{"compound": "MoCl4* → MoCl3* + Cl* step on Mo3Si(110) with Si termination and 7.4 Cl per nm² preadsorbed", "system": "lateral cell area: 1.35 nm²", "method": "optB88-vdW//rev-vdW-DF2", "remark": "the same calculation in rev-vdW-DF2 missed its lab check on clean surfaces' barriers; the layer rearranges into a higher form than its reference, and a lower one may exist", "intrinsic activation energy of the surface step, from the adsorbed reactant [eV]": 0.27, "ΔETS relative to the clean surface (gas-phase reference for both) [eV]": 2.85}
{"compound": "SiCHCH2* → CH2CH* + Si* on Al/Cu-terminated θ-CuAl2(101)", "method": "r²SCAN+rVV10//rev-vdW-DF2", "remark": "the same calculation in rev-vdW-DF2 missed its lab check", "intrinsic activation energy of the surface step, from the adsorbed reactant [eV]": 0.83}
{"compound": "reaction Mo(PhMe)2* → Mo(cyclo[C(CH2)CHCHCHCHCH])(PhMe)* + H* on Mo(110) precovered with 9.1 CO per nm²", "system": "lateral cell area: 1.75 nm²", "method": "rev-vdW-DF2", "remark": "this method missed its lab check on clean surfaces' barriers", "intrinsic activation energy of the surface step, from the adsorbed reactant [eV]": 0.28, "ΔETS relative to the clean surface (gas-phase reference for both) [eV]": -0.03}
{"compound": "reaction Ru(MeCp)2* → Ru(cyclo[C(CH2)CHCHCHCH])(MeCp)* + H* on Ru(0001) precovered with 7.5 NH per nm²", "system": "lateral cell area: 1.59 nm²", "method": "rev-vdW-DF2", "remark": "this method missed its lab check on clean surfaces' barriers; the layer has a lower arrangement that the search missed", "intrinsic activation energy of the surface step, from the adsorbed reactant [eV]": 0.96}
{"compound": "reaction Al(CH3CH(CH2)CH3)3* → Al(CH3CH(CH2)CH3)2* + CH3CH(CH2)CH3* on Al/Ni-terminated NiAl(110) precovered with 3.0 (EtCp) per nm²", "system": "lateral cell area: 1.64 nm²", "method": "rev-vdW-DF2", "remark": "this method missed its lab check on clean surfaces' barriers; only an estimate, as no saddle converged", "intrinsic activation energy of the surface step, from the adsorbed reactant [eV]": 2.81, "transition-state energy referenced to the vapor-phase reactant [eV]": 1.94}
{"compound": "Rh(acac)3* -> Rh(acac)2* + acac* on Rh(211), NH precoverage 5.6 per nm²", "system": "1.78 nm² cell, acac: acetylacetonate", "method": "r²SCAN+rVV10//rev-vdW-DF2", "remark": "the same calculation in rev-vdW-DF2 missed its lab check on clean surfaces' barriers; DFT didn't follow the whole path; the slab's lower magnetic state isn't used", "intrinsic activation energy of the surface step, from the adsorbed reactant [eV]": 1.15}
{"compound": "reaction Ir(hfac)(CO)2* → Ir(CO)2* + hfac* on Ir(211) precovered with 7.7 NH per nm²", "system": "1.82 nm² cell, hfac: hexafluoroacetylacetonate", "method": "r²SCAN+rVV10//rev-vdW-DF2", "remark": "the same calculation in rev-vdW-DF2 missed its lab check on clean surfaces' barriers; an adsorbed state may be short-lived; it may split as it lands; the barrier may be far too high, as the path may not begin at the reactant's lowest pose; DFT didn't follow the whole path", "intrinsic activation energy of the surface step, from the adsorbed reactant [eV]": 0.89}
{"compound": "cleavage of hydrogen from surface-bound CH3NH2, with CH2NH2 and H both staying adsorbed, on Ni2Al3(10-11) terminated by aluminum", "method": "RPBE//rev-vdW-DF2", "intrinsic activation energy of the surface step, from the adsorbed reactant [eV]": 1.51, "transition-state energy referenced to the vapor-phase reactant [eV]": 0.71}